DFT results

When the formation of HCl* and Pt* from PtCl* and H* on the Si-terminated (011) surface of PtSi (lattice constants b < a < c) is calculated with harmonic transition-state theory on rev-vdW-DF2 (remark: this method missed its lab check on barriers; only an estimate, as no saddle converged), the log10 of the forward rate constant in s⁻¹ (200 °C, per site at unit coverages) is -4.7, the log10 of the forward rate constant in s⁻¹ (300 °C, per site at unit coverages) is -1.5, the log10 of the forward rate constant in s⁻¹ (400 °C, per site at unit coverages) is 0.8 and the log10 of the backward rate constant in s⁻¹ (300 °C, per site at unit coverages) is 11.4.
When NMe3 adsorbed on amorphous Al2O3 with 7.2 OH per nm² (coverage 0.90 per nm², intact) is calculated with r2SCAN+rVV10 (remark: one small patch, and a learned potential made the glass; the surface is metastable, as it has a lower form), the shortest bond from adsorbate N to surface Al is 2.10 Å, the largest change in C-N bond length on adsorption is 0.036 Å and the largest change in C-H bond length on adsorption is -0.011 Å.
We ran r2SCAN+rVV10 on a gain peak (mostly the O-H stretch of OH bonded to Si) in the infrared difference spectrum (after less before, reacting groups only, field normal to the surface, 20 cm-1 line width) of the step O-H* + SiMe3Cl → O-SiMe2Cl* + CH4 on α-cristobalite SiO₂(101) surface with 4.9 single silanol groups per nm² (1.6 nm² cell) (remark: not checked against measurements; the product may have lower forms) and found that its infrared intensity gained (per cell, as that of one line of the same height) is 4.7 km/mol.
When the etch step *MoOF2 + *F → MoOF3(g) (the Mo is an adatom, and takes F from the terrace) on Mo(110) with 8.0 F/nm² on the terrace (1.12 nm² cell) is calculated with RPBE//r2SCAN+rVV10 (remark: not checked against measurements; the open-shell product is less sure), the overall barrier (largest rise from any state to a later one, desorption included) is 1.91 eV.